Simulation summary

At the LAK on r2SCAN geometries level, an O atom (neighbours Ga at 1.78 Å (which has 4 O), Zn at 1.98 Å (4 O), In at 2.08 Å (6 O); 3.25 Å from the defect) at an O vacancy holding one H (charge -1; as H on metal; the missing O was bonded to 2 Ga and 2 Zn; nearest metals Zn at 1.3 Å, Zn at 1.6 Å, Ga at 2.3 Å, In at 2.8 Å and Ga at 3.2 Å) in a-InGaZnO4 cooled at a rate of 3 × 10¹² K/s (remark: such values missed their lab check; a learned potential made the glass; it may ionize in a larger cell; metals trap two of the electrons, and in HSE06 such forms are almost never as stable as charge +1) shows a ¹⁷O QCC (C_Q) of 4.42 MHz and an electric-field-gradient (EFG) asymmetry η of 0.51.